cubic carbon dioxide (CO₂) [Pa3̄] (uniaxial [110] strain of +3%, laterally clamped) was studied in rev-vdW-DF2 (remark: doubtful), where its hole mass (harmonic mean over directions) equals 4.712 m_e.

Within PBEsol, triclinic GaSeTe [P1] is found to have a hole mass (harmonic mean over directions) of 0.232 m_e, a shear modulus (Hill average) of 20.32 GPa, a Young's modulus (Hill average) of 51.16 GPa, a Poisson's ratio (Hill average) of 0.259 and a longitudinal speed of sound in a polycrystal of 3.280 km/s.

Within SCAN+rVV10, wakefieldite (yttrium vanadate) (biaxial ε_∥ = -2%, (100) plane) is found to have a hole mass (harmonic mean over directions) of 4.292 m_e.

Within vdW-DF-C09, low quartz (silicon(IV) oxide) (+3% [0001]/[112̄0] shear strain) is found to have a hole mass (harmonic mean over directions) of 2.761 m_e.

cubic CdHg₃S₄ [P4̄3m] (with the lattice vectors of MgHg₃S₄) was studied in TASK, where its hole mass (harmonic mean over directions) equals 0.254 m_e.

hexagonal molybdenum(IV) selenide (MoSe₂) [P6̄m2] (under 2 GPa pressure) was studied in r2SCAN+D3(BJ), where its hole mass (harmonic mean over directions) equals 0.927 m_e. Measurements on MoSe2 (phase not stated) find a hole mass of 0.67 m_e (monolayer, spin-resolved, lighter of two spin-split valence bands).

Within r2SCAN+D4, monoclinic C₄H₃BrN₂ [P2₁/c] is found to have a hole mass (harmonic mean over directions) of 1.879 m_e.

orthorhombic MgLaLuO₄ [Aem2] (under 4 GPa pressure) was studied in AM05 (remark: doubtful), where its hole mass (harmonic mean over directions) equals 1.808 m_e.

wurtzite gallium monophosphide (under 6 GPa pressure) was studied in PBEsol, where its hole mass (harmonic mean over directions) equals 0.287 m_e. In experiments on GaP (cubic, F-43m) at ambient pressure, the hole mass is 0.6 m_e.

trigonal Mg₃Pb₃Se₅Te [P3m1] was studied in HLE16, where its hole mass (harmonic mean over directions) equals 1.576 m_e.

Within r2SCAN+D3(BJ), triclinic C₉H₃BCl₄F₂N₂ [P1̄] (remark: doubtful) is found to have a hole mass (harmonic mean over directions) of 3.165 m_e.

triclinic C₄H₅N₃O₅ [P1̄] (biaxial ε_∥ = -2.4%, (001) plane) was studied in r2SCAN+D3(BJ) (remark: doubtful), where its hole mass (harmonic mean over directions) equals 3.887 m_e.

triclinic C₂₀H₁₄MnS₁₀ [P1̄] was studied in HSE06 (remark: doubtful: the gap is so narrow that the bands may be inverted), where its hole mass (harmonic mean over directions) equals 1.036 m_e.

monoclinic CaOF [C2/m] was studied in optPBE-vdW (remark: doubtful), where its hole mass (harmonic mean over directions) equals 7.863 m_e.

rhombohedral Al₄BP₅ [R3m] was studied in PBEsol, where its hole mass (harmonic mean over directions) equals 0.337 m_e.

monoclinic yttrium oxytungstate (Y₂WO₆) [C2/m] was studied in mBJ (remark: doubtful), where its hole mass (harmonic mean over directions) equals 2.992 m_e.

Within r2SCAN, Na2ScSbSe2S2 [P2/m] is found to have a hole mass (harmonic mean over directions) of 0.376 m_e.

Mg5SSe4 [Immm] was studied in LDA, where its hole mass (harmonic mean over directions) equals 0.570 m_e.

Within r2SCAN, monoclinic Y₄Hf₃Zr₃O₁₈ [Cm] (under 2.5 GPa pressure) is found to have a hole mass (harmonic mean over directions) of 1.324 m_e.

Within PBEsol, K4AuCuAsP [Cm] is found to have a hole mass (harmonic mean over directions) of 1.670 m_e.

monoclinic RbSeO₂F [P2₁/m] was studied in mBJ (remark: doubtful), where its hole mass (harmonic mean over directions) equals 4.746 m_e.

GeBi2Te4 [R-3m] was studied in vdW-DF-C09, where its hole mass (harmonic mean over directions) equals 0.059 m_e.

Within vdW-DF2, Zn4Mg3Se3Te4 [R3m] is found to have a hole mass (harmonic mean over directions) of 0.308 m_e.

rhombohedral Ga₂Se₂S [R3m] was studied in rev-vdW-DF2 (remark: doubtful: the cells may differ in a second way, such as a distortion that only some of them made, so their differences needn't come from the stated change), where its hole mass (harmonic mean over directions) equals 0.705 m_e, its shear modulus (Hill average) equals 19.10 GPa, its Young's modulus (Hill average) equals 49.29 GPa, its elastic constant C11 equals 101.6 GPa and its elastic constant C12 equals 43.14 GPa.

Within revTPSS, tetragonal KLiSn₄Cl₁₀ [I422] (under 4.5 GPa pressure) is found to have a hole mass (harmonic mean over directions) of 0.955 m_e.

SeO2 [Pmc21] (-1% biaxial strain in the (010) plane) was studied in rev-vdW-DF2 (remark: doubtful: it relaxed to a cell whose proportions differ from the given one's by over 8%), where its hole mass (harmonic mean over directions) equals 2.767 m_e, its median energy of the optical transitions equals 6.258 eV, its energy relative to the unstrained cell equals 0.783 meV/atom and its mean in-plane stress, positive in tension equals -0.708 GPa.

Ge2TeS3 [C2] (-0.5% uniaxial strain along [010]) was studied in revTPSS (remark: doubtful), where its hole mass (harmonic mean over directions) equals 0.694 m_e.

orthorhombic Hg₃PbS₂Se₂ [Cmm2] was studied in r2SCAN, where its hole mass (harmonic mean over directions) equals 1.313 m_e and its median energy of the optical transitions equals 3.679 eV.

Within r2SCAN, trigonal Hf₃Pt₂NiGe₃ [P3m1] is found to have a hole mass (harmonic mean over directions) of 0.412 m_e.

Within r2SCAN, triclinic In₃Al₃P₂Sb₃As [P1] is found to have a hole mass (harmonic mean over directions) of 0.168 m_e.

monoclinic tristrontium dinitride (Sr₃N₂) [C2/m] (uniaxial strain ε = +3% along [100]) was studied in r2SCAN, where its hole mass (harmonic mean over directions) equals 1.472 m_e, its energy relative to the unstrained cell equals 2.048 meV/atom and its uniaxial stress, positive in tension equals 1.041 GPa.

trigonal CsKTeSe [P3m1] was studied in LDA (remark: doubtful), where its hole mass (harmonic mean over directions) equals 1.318 m_e.